First-principles data

- •N≡Ga3 dangling bond with an added H, near the interface of Si$_{3}$N$_{4}$ on GaN(1$\bar{1}$00), in the GaN, 1.1 Å away from interface 2: hybrid DFT (HSE06) (remark: one site in one model; a lower structure may be missing; not checked against measurements) H dissociation energy to an interstitial site 5.3 Å into GaN, E$_{F}$ at E$_{V}$ of GaN (positive if bound) 1.77 eV, binding energy (bound if positive) versus interstitial H at a depth of 5.3 Å in GaN, Fermi energy at mid-gap of GaN 3.33 eV, E$_{b}$ (positive = bound) vs. H_i at 5.3 Å depth in GaN, E$_{F}$ = E$_{CBM}$ of GaN 2.50 eV